{"formula": "YAG (Al5O12Y3)", "case": "Na in an interstitial position (Na_i)", "xc": "hybrid DFT (HSE06)", "nearest-neighbor Na-O distance (charge state +1) [angstrom]": 1.98, "nearest-neighbor Na-O distance (charge state 0) [angstrom]": 1.99}
{"formula": "B-Ta2O5", "sg": "C2/c", "case": "Na on Ta's site", "xc": "hybrid DFT (HSE06)", "remark": "this charge state isn't settled", "nearest-neighbor Na-O distance (charge state +4) [angstrom]": 2.16, "Na dopant offset from the lattice site at q = +4 [angstrom]": 0.85, "nearest-neighbor Na-O distance (charge state +2) [angstrom]": 2.03, "Na dopant offset from the lattice site at q = +2 [angstrom]": 0.40, "nearest-neighbor Na-O distance (charge state 0) [angstrom]": 2.15, "Na dopant offset from the lattice site at q = 0 [angstrom]": 0.16}
{"formula": "monoclinic ZrO2", "sg": "P21/c", "case": "Na on Zr's site", "xc": "hybrid DFT (HSE06)", "nearest-neighbor Na-O distance (charge state -3) [angstrom]": 2.20, "Na dopant offset from the lattice site at q = -3 [angstrom]": 0.07}
{"formula": "monoclinic HfO2", "case": "Na replacing Hf (NaHf)", "xc": "hybrid DFT (HSE06)", "nearest-neighbor Na-O distance (charge state +1) [angstrom]": 2.04, "Na dopant offset from the lattice site at q = +1 [angstrom]": 0.68, "nearest-neighbor Na-O distance (charge state 0) [angstrom]": 2.14, "Na dopant offset from the lattice site at q = 0 [angstrom]": 0.27, "nearest-neighbor Na-O distance (charge state -1) [angstrom]": 2.17, "Na dopant offset from the lattice site at q = -1 [angstrom]": 0.20}
{"formula": "HfO4Zr", "sg": "#4", "case": "Na replacing Hf (NaHf), alloy with an ordered atomic arrangement", "xc": "hybrid DFT (HSE06)", "remark": "this charge state isn't settled", "nearest-neighbor Na-O distance (charge state -3) [angstrom]": 2.19, "Na dopant offset from the lattice site at q = -3 [angstrom]": 0.06}